formula, space group, method, "computed smallest direct band-gap energy Eg,dir [eV]"
BeSiP2, I-42d, HSE06 hybrid DFT, 1.85